{"compound": "GeSiO4", "space_group": "Cmmm", "system": "(010) surface, 9.3 Å film", "method": "MACE-MPA-0 (machine-learned potential)", "surface energy per unit area [J/m²]": 1.07}